Calculated properties

ScB4 (space group P4/mbm) was studied in r2SCAN+rVV10, where its volume equals 9 Å³/atom. tetragonal spinel cadmium manganite was studied in r2SCAN, where its shear modulus equals 37 GPa and its Young's modulus equals 101 GPa.